Q: What does PBEsol+D3(BJ) give for Cs2K2ZnSb2 (R-3m) (remark: doubtful: it includes the strain energy of another functional's geometry)?
A: The formation enthalpy is -0.38 eV per atom.

Q: What does DFT-r2SCAN give for Pd3AgZn (C2/m)?
A: The formation enthalpy is -0.31 eV per atom.

When Fe2B (I4/mcm) is measured, the formation enthalpy is -71 kJ/mol.
Task: estimate the DFT-r2SCAN result for tetragonal diiron boride.
Answer: formation enthalpy -0.24 eV per atom

Task: estimate the HSE06+D3(BJ) result for ordered PtSe0.25S1.25Te0.5 (P1) (remark: doubtful: it includes the strain energy of another functional's geometry).
Answer: formation enthalpy -0.46 eV per atom